Simulation summary

ZrAgAl (space group I4mm) | optPBE-vdW | DOS near E_F (about ±0.2 eV) 0.477 states/eV per atom | mean Fermi speed 4.453 10⁵ m/s
Co3PdNi (11-20) surface (space group R3m), 7.6 Å film | GGA-PBEsol | average distance from each atom to its closest neighbor 2.373 angstrom | height difference between the highest and lowest nuclei in the film 6.861 angstrom | shortest interatomic distance 2.300 angstrom
Nb2Mo2O11 (space group R-3m), free-standing 2D crystal, 2 layers | MS2 | electron affinity 6.33 eV
Pt2Cu3Zn3 (space group Pmmm), neutral Cu antisite on the Pt site (Cu_Pt), 32-atom cell, from the pure elements | r2SCAN+SOC (remark: doubtful: it includes the strain energy of another functional's geometry) | ΔE_f 1.26 eV
MgZnHfO4 (space group Imma), neutral Zn antisite on the Hf site (Zn_Hf), 28-atom cell, from the pure elements | r2SCAN meta-GGA (remark: doubtful) | ΔE_f 9.87 eV
Rb2OsO4 (101) surface (space group I-42m), 10.2 Å film | r2SCAN meta-GGA | surface formation energy 0.13 J m-2
Mg2YPd4Al (10-10) surface (space group R-3m), 5.2 Å film | r2SCAN meta-GGA | work function 3.69 eV
Rb2TeSeS4 (space group P1) | GGA-PBEsol | E_form -0.53 eV atom⁻¹
Pd3B (space group Pnma), Ni substitutional on Pd (Ni_Pd) (14-fold site), 1 in 24 | PET-OMat-S (machine-learned potential) | substitutional energy 0.46 eV
SrLa4Pt4 (100) surface (space group I4/m), 9.5 Å film | GGA-PBEsol | surface formation energy 0.75 J m-2
Sc2FeCo3 (space group P63/mmc) | PET-OMat-S (machine-learned potential) | stiffness matrix element C44 38.27 GPa | VRH Poisson's ratio 0.321 | longitudinal sound velocity v_l (polycrystalline) 5.042 km/s | shear sound speed (polycrystalline) 2.591 km/s | Debye temperature from elastic wave velocities 359.4 K
TbCo2B2 (space group I4/mmm) | PET-OMat-S (machine-learned potential) (remark: not the ground state) | cell volume per atom 12.0 Å³/atom
Fe7Ir (100) surface (space group I4/mmm), 6.0 Å film | GGA-PBEsol | surface formation energy 2.83 J m-2
La3In2Ga (10-10) surface (space group P-3m1), 4.7 Å film | DFT-LDA | DOS near E_F (about ±0.2 eV) 1.207 states/eV per atom
Sc2Pd2Ge (space group C2/c) | PET-OMat-S (machine-learned potential) | arithmetic mean of the Voigt and Reuss shear moduli 39.26 GPa | Young's modulus E in the Hill approximation 105.3 GPa | VRH Poisson's ratio 0.341 | longitudinal sound velocity v_l (polycrystalline) 4.841 km/s | shear sound speed (polycrystalline) 2.378 km/s | Debye temperature from elastic wave velocities 303.6 K
In3Ga4Sb7 (space group P1), neutral native Sb interstitial (Sb_i), 28-atom cell | DFT-LDA | calculated energy separation between the highest filled and lowest empty states 0.000 eV